Simulation summary

| crystal | method | result |
|---|---|---|
| the reaction SiN* → N* + Si* on Ru(0001) | RPBE//rev-vdW-DF2 | activation barrier relative to the adsorbed reactant 0.34 eV |
| *CH₃CH₂C(O)CHCHCCH → *CH₃CHC(O)CHCHCCH + *H over Mo(110) | RPBE//rev-vdW-DF2 | activation barrier relative to the adsorbed reactant 0.65 eV; transition-state energy relative to the gas-phase reactant -3.48 eV |